| formula | method | remark | E_ads(step foot) relative to the gas-phase atom (negative = exothermic) [eV] |
|---|---|---|---|
| one Ti adatom at the A step of Re(0001), the step with a square microfacet | DFT (PBEsol) | the same calculation in r2SCAN+rVV10 missed its lab check on metal adatoms | -7.024 |
| one W adatom at the triangular-microfaceted B step of the Zr(0001) surface | DFT (PBEsol) | the same calculation in r2SCAN+rVV10 missed its lab check on metal adatoms; the adatom is metastable, as it's lower once it enters or rearranges the surface | -7.684 |